With LDA, we obtain for the (100) surface of RbAgI2 (I-4m2) (9.0 Å film) an EA of 3.3 eV.
With HSE12, we obtain for the (110) surface of Cs2AgRhF6 (cesium silver rhodium fluoride) (Fm-3m, #225) (film thickness 12.4 Å) an EA of 3.2 eV.